r2SCAN+D4+SOC gives the Fr₅HF₄(110) surface (I4/m) (13.7 Å thick) a computed bandgap energy of 2.74 eV.

r2SCAN+rVV10 gives the NiCu₂Sn₄(010) surface (C2/m) (8.2 Å thick) (remark: doubtful) an electronic DOS in a window of about ±0.2 eV centered on the Fermi energy of 0.475 states/eV per atom.

HSE06 predicts that Hf₄CoBi₂ (I4/mcm) has an electronic DOS in a window of about ±0.4 eV centered on the Fermi energy of 0.489 states/eV per atom.

GW (G₀W₀@r2SCAN) predicts that Ga₂NP (P1) has a computed bandgap energy of 1.32 eV.

HSE06 gives the MgPd₈(100) surface (I4/mmm) (16.5 Å thick) a computed bandgap energy of 0.00 eV.

r2SCAN+SOC predicts that LaIrGe₂ (Cmcm) has an electronic DOS in a window of about ±0.2 eV centered on the Fermi energy of 0.500 states/eV per atom.

HSE06 predicts that the BaIr₂PdGa₄(112̄0) surface (R3̄m) (8.5 Å thick) has a WF of 3.87 eV.

HSE06 predicts that Mg12La6Zn6AsP17 (P31m) has a computed widest band gap in the vicinity of the Fermi level of 1.130 eV and a computed electronic gap between occupied and empty levels of 1.130 eV.